Computed values

formula & symmetry & case & theory & remark & result & experimental value \\
\hline
WMoO6 & Pmn21 & sheet, 2 layers & rev-vdW-DF2 & - & calculated band gap 1.16 eV & - \\
Pb2CSe2 & I-4m2, no. 119 & point defect N_{C}, sublattice concentration 1/5 & PBE+D3(BJ) & - & mean density of states in a window of roughly ±0.4 eV centred on EF 0.334 states/eV per atom & - \\
Nb3VS4Se4 & - & two-dimensional crystal & MACE-MPA-0 (machine-learned potential) & doubtful: the cell and its end members may not have kept one structure & alloy formation energy referenced to the corresponding VSSe and NbSSe sheets 13.07 meV/atom & - \\
TiVSi4 & Amm2, no. 38 & - & LDA & - & mean density of states in a window of roughly ±0.2 eV centred on EF 0.495 states/eV per atom & - \\
Si3GeN4O2 & P1, no. 1 & - & RPBE & doubtful: it includes the strain energy of another functional's geometry & formation energy per atom -1.15 eV per atom & - \\
LiAlO2 & P41212 & (001) surface, 4.7 Å film & WC & - & E_vac − E_VBM 6.08 eV & - \\
Ni & Fm-3m & (311) surface, 8.3 Å film & PBE & - & magnetic moment per atom 0.67 μB/atom & - \\
cadmium(II) selenide & Fm-3m, no. 225 & (110) surface plane, 9.9 Å thick film & PBEsol & - & surface energy per unit area 0.60 J/m2 & - \\
cesium hexachloropalladate & Fm-3m, no. 225 & - & PBEsol & - & conduction-band effective mass 0.86 m_e & - \\
SrCl2 & Pnnm & (010) surface, 10.0 Å film & PBE & - & E_vac − E_VBM 7.51 eV & - \\
TiSiGe & F222 & (110) surface, 8.5 Å film & PBE & - & surface energy per unit area 1.83 J/m2 & - \\
RhTe2 & Pnnm & (100) surface, 5.4 Å film & revPBE & - & calculated band gap 0.00 eV & bulk RhTe2 (phase not stated): band gap 0 eV (a metal, no gap) \\
Al8As7Sb & C2, no. 5 & point defect Sn_{As} (site 1 of 4), dopant: Sn, 3.57% & PBEsol & doubtful: the moment doesn't fit the electron count, so bands are partly filled on this k-mesh & net spin magnetic moment per cell 0.742 μ_B; maximum local spin moment 0.071 μ_B & - \\
InAl2Sb3 & Cm & neutral In vacancy, 30-atom cell & r2SCAN & - & mean outward relaxation of the nearest neighbours around the defect -0.338 Å; maximum host-atom displacement 0.467 Å & - \\
rock-salt sodium iodide & - & (110) surface plane, 9.0 Å thick film & HSEsol & - & CBM depth below vacuum 2.19 eV & NaI (Fm-3m): electron affinity 1.5 eV \\
Ta3SiGe5 & C2, no. 5 & - & PBEsol & - & formation energy per atom -0.35 eV per atom & - \\